Simulation summary

Crystal; Symmetry; Theory; Remark; Total magnetic moment per atom [μB per atom]
Si3 Sr2 Zn1; Fmmm; r²SCAN; -; 0.00
Ag1 Rb3 Si4; Pmmn; r²SCAN; -; 0.00
Co2 Ni3 Th1; Cmmm; r²SCAN; -; 0.57
La5 O13 Si3; P63/m; r²SCAN; -; 0.00
Ag3 P1 S2 Te2; Pmn21; r²SCAN; -; 0.00
C1 Ru3 Sn1; Pm-3m; r²SCAN; -; 0.00
Cu1 Ga5 Ti4; P4/m; r²SCAN; -; 0.00
Ca2GaSi3; Imm2; r²SCAN; -; 0.00
Cu1 Si2 Zr2; C2/m; r²SCAN; -; 0.00
Ag3 Pr1 Se3; P-31m; HSE06; 4f moments left out; 0.00
wurtzite-derived Zn2SbN3; Cmc21; r²SCAN; -; 0.00
Nb2C (diniobium carbide); P-3m1; r²SCAN; -; 0.00
Ga1 Rh3 Zr3; Cmcm; r²SCAN; -; 0.00
alpha-tin; Fd-3m; r2SCAN+rVV10; -; 0.00
Sc3SbO; Pm-3m; r2SCAN+rVV10; -; 0.00
LiCN (lithium cyanide); Pnma; r²SCAN; -; 0.00
α-potassium nitrate; -; HSE06+D3; -; 0.00
quadruple perovskite AgCu3V4O12; -; r2SCAN+U; -; 0.00
sulvanite Cu3NbTe4; P-43m; r²SCAN; -; 0.00
GaAsO4 (gallium arsenate); P21/c; r²SCAN; -; 0.00
LiSr3Tl; Pmmn; r2SCAN+rVV10; the magnetic order is undecided; 0.09
ordered ZrIn0.8Al0.2; P4/m; r²SCAN; -; 0.00
spinel Y2MgTe4; -; HSE06; -; 0.00
La2Au; Pnma; r2SCAN+D4; -; 0.00
Ga3 Na3 O12 Te2; Ia-3d; r2SCANh; -; 0.00
Ag1 Pd3; Cmmm; r²SCAN; the magnetic order is undecided; 0.12
C1 In1 Y3; Pm-3m; r²SCAN; -; 0.00
Mo1 Re2 Ti1; Fm-3m; r²SCAN; -; 0.00
Bi3 N1 Sr5; I4/mcm; r2SCAN+rVV10; -; 0.00
Ga3 La5 Pd2; Cmcm; r²SCAN; -; 0.00
Bi3AsS3; P21/m; r2SCAN+D4; -; 0.00
Cu1 K2 Nb1 Se4; Fddd; r²SCAN; -; 0.00